First-principles data

Task: estimate the HSEsol result for a (010)-oriented surface of Pd₃Sb₂ [Ibam, orthorhombic] (10.9 Å thick).
Answer: WF 4.66 eV

Task: estimate the HSEsol result for a (100)-oriented surface of Mo₃Al₈ [C2/m, monoclinic] (9.0 Å thick) (remark: doubtful: it includes the strain energy of another functional's geometry).
Answer: surface energy per unit area 2.68 J/m^2

Q: What does DFT-PBEsol give for Mg substituting for Cu in AgCuS [Cmcm, orthorhombic] (25% Mg substitution) (remark: doubtful)?
A: The cell parameter along the c axis is 8.274 angstrom.

Q: What does DFT-r2SCAN give for Nb substituting for Mo in MoN [P3m1, trigonal] (site fraction 1/18)?
A: The substitutional energy is -1.88 eV.